## RhPt4 (space group I4/m)
DFT (r2SCAN) results
resistivity × MFP, worst axis: 5.49 ×10⁻¹⁶ Ω m²
transport spin polarization: 0.0 %

## Ta5Ga3 (space group I4/mcm)
DFT (r2SCAN) results
modulus of rigidity (G): 93.7 GPa
modulus of elasticity in tension: 242 GPa
Poisson's ratio (μ): 0.29
ρ_calc: 13.9 g/cm³
bulk modulus under hydrostatic loading: 195 GPa
universal elastic anisotropy index: 0.68

## TlCuZrSe2S (space group Cmcm)
DFT (r2SCAN) results
E_hull: 0.0 meV per atom
cohesive energy (E_coh): 4.37 eV per atom
ρ_calc: 6.60 g/cm³
formation energy per atom including spin-orbit coupling: -1.062 eV per atom

## Ag2Sc2HfS6 (space group P-31m)
DFT (r2SCAN) results
r2SCAN E_g w/o SOC: 1.26 eV

## Fr3Cu2Cl6 (space group I4/mmm)
r2SCAN+rVV10 results
3d-projected local density of states at the Fermi level per eV per copper atom: 0.45
3p-projected local density of states at the Fermi level per eV per chlorine atom: 0.074

## Tl2CuCdBr5 (space group Cmc21)
r2SCAN+rVV10 results
volume per atom: 28.9 Å^3/atom

## LaP5O14 (space group P1)
DFT (r2SCAN) results
volume per atom: 13.9 Å^3/atom

## CePd2Sn4 (space group Cmcm)
DFT (r2SCAN) results
site-resolved magnetic moment (Ce): 1.04 μB

## Ti6Ni7Ga16 (space group Fm-3m)
DFT (r2SCAN) results
ε_1 at 633 nm: 3.5
absorptive part ε_2 of the complex permittivity for 633 nm light: 28

## BaGa4Sn12 (space group Im-3)
DFT (r2SCAN) results
per-atom electron population of the occupied Sn(5s) states: 1.5
E_F-referenced center of mass of the occupied Sn 5s partial DOS: -6.95 eV
per-atom electron population of the occupied Sn(5p) states: 2.4
E_F-referenced center of mass of the occupied Sn 5p partial DOS: -2.83 eV

## LaY2Ga (space group P4/mmm)
DFT (r2SCAN) results
single-crystal elastic constant C11: 76.5 GPa
single-crystal elastic constant C12: 22.3 GPa
single-crystal elastic constant C13: 35.2 GPa
single-crystal elastic constant C33: 63.3 GPa
single-crystal elastic constant C44: 45.1 GPa
single-crystal elastic constant C66: 30.2 GPa

## Mg2PtAg (space group Pmmm)
DFT (r2SCAN) results
free-carrier plasma frequency: 7.36 eV
root mean square (RMS) electron velocity on the Fermi surface: 10.8 ×10⁵ m/s
figure of merit ρ_0λ: 10.3 ×10⁻¹⁶ Ω m²
lowest plasma frequency ω_p: 6.60 eV
max. plasma freq.: 7.83 eV
figure of merit ρλ along the optimal transport axis: 9.52 ×10⁻¹⁶ Ω m²

## LaNi2Ga3 (space group Cmcm)
DFT (r2SCAN) results
La-site V_zz: -12.5 ×10²¹ V/m²
La quadrupolar asymmetry parameter η_Q: 0.42
unsigned quadrupole coupling constant (QCC) of La: 62.2 MHz
highest zero-field quadrupole resonance frequency of the La nuclei: 13.1 MHz
Ni-site V_zz: -1.69 ×10²¹ V/m²
Ni quadrupolar asymmetry parameter η_Q: 0.38

## Ni3InGe2 (space group P6/mmm)
DFT (r2SCAN) results
free-carrier plasma frequency: 4.71 eV
root mean square (RMS) electron velocity on the Fermi surface: 6.92 ×10⁵ m/s
figure of merit ρ_0λ: 16.2 ×10⁻¹⁶ Ω m²
lowest plasma frequency ω_p: 3.34 eV
max. plasma freq.: 6.64 eV
figure of merit ρλ along the optimal transport axis: 9.10 ×10⁻¹⁶ Ω m²

## Sc3Mg2Zr2 (space group Cmmm)
DFT (r2SCAN) results
per-atom electron population of the occupied Sc(3d) states: 1.9
E_F-referenced center of mass of the occupied Sc 3d partial DOS: -1.01 eV
per-atom electron population of the occupied Zr(4d) states: 3.4
E_F-referenced center of mass of the occupied Zr 4d partial DOS: -1.33 eV

## InSn3Cl7 (space group C2/m)
r2SCAN+rVV10 shifted to the HSE06 gap results
refractive index extrapolated to infinite wavelength: 2.27
high-frequency dielectric constant ε_∞: 5.13
refractive index at a wavelength of 589 nm: 2.40
birefringence in the long-wavelength limit: 0.118
birefringence at 589 nm: 0.162
Abbe value: 12

## Fr2NaCmI6 (space group Fm-3m)
r2SCAN+rVV10 results
VB effective density of states at 300 K: 3.4e+20 cm⁻³
spacing between the uppermost valence band and the next one of like spin: 0.00 eV
energy offset to the valence-band maximum of the other spin channel: 0.00 eV

## W3RhB3 (space group Cmcm)
DFT (r2SCAN) results
bulk modulus K: 344 GPa

## TiVS4 (space group C2/m)
r2SCAN+rVV10 results
site-resolved magnetic moment (Ti): 0.10 μB
site-resolved magnetic moment (V): 1.07 μB

## Rh2PdZn4 (space group I4/mmm)
DFT (r2SCAN) results
closest Pd–Zn contact distance: 2.57 Å
closest Rh–Zn contact distance: 2.57 Å

## Li3Tb3ZrS8 (space group R-3m)
DFT (r2SCAN) results
m_h* (ab plane): 2.4 m0
hole effective mass along [001]: 0.50 m0

## Ni4Pt2Ga (space group P1)
DFT (r2SCAN) results
per-atom electron population of the occupied Ni(3d) states: 8.8
E_F-referenced center of mass of the occupied Ni 3d partial DOS: -2.00 eV
per-atom electron population of the occupied Pt(5d) states: 9.0
E_F-referenced center of mass of the occupied Pt 5d partial DOS: -3.87 eV
per-atom electron population of the occupied Ga(4s) states: 1.2
E_F-referenced center of mass of the occupied Ga 4s partial DOS: -7.83 eV

## Mn24Al5 (space group I-43m)
DFT (r2SCAN) results
log-log slope of magnetic moment versus volume: 1.27
bulk modulus under hydrostatic loading: 72.7 GPa

## Fr2RbZrOF5 (space group I4mm)
DFT (r2SCAN) results
electron band mass: 0.43 m0

## Pd4CuSb (space group C2/m)
DFT (r2SCAN) results
unscreened free-electron (Drude) plasma energy: 5.56 eV
lowest principal unscreened plasma frequency: 4.63 eV
−Re(ε)/Im(ε) at a wavelength of 633 nm: 0.50
opaque-surface solar absorptance α_sol: 33 %
visible light transmittance of a 10 nm film: 29 %
energy width ΔE of the hyperbolic window: 0.00 eV

## Ba12Pt5Au (space group C2/m)
r2SCAN+rVV10 results
resistivity × MFP, worst axis: 48.8 ×10⁻¹⁶ Ω m²

## CaErAgTe3 (space group P2_1/m)
hybrid DFT (HSE06) results
remark: 4f levels left out
calculated energy gap: 1.16 eV

## KHg2 (space group Imma)
DFT (r2SCAN) results
ε_1 at 633 nm: 2.4
absorptive part ε_2 of the complex permittivity for 633 nm light: 3.8

## CaO2 (space group Immm)
DFT (r2SCAN) results
per-atom electron population of the occupied O(2p) states: 4.7
occupied O 2p band centre relative to the VBM: -3.39 eV

## C16H16 (space group P2_1/c)
r2SCAN with spin–orbit coupling results
SOC-induced valence-band spin splitting: 0.00 meV
valence-band spin-splitting coefficient α: 0.00 eV Å
conduction-band spin splitting: 0.00 meV
linear spin-splitting coefficient of the conduction band: 0.00 eV Å

## Mn3Pd5 (space group P4/mmm)
DFT (r2SCAN) results
largest magnetic moment from the spin density integrated over an atomic sphere: 4.08 μB
experiment: Mn3Pd5 (orthorhombic, Cmmm): ordered moment 4.2 μB (powder, for Mn, one of two inequivalent Mn sites, neutron diffraction)

## YScIrCu (space group F-43m), 193Ir Mössbauer parameters
DFT (r2SCAN) results
Ir IS vs. Ir metal: 2.12 mm/s
quadrupole splitting ΔE_Q of Ir: 0.00 mm/s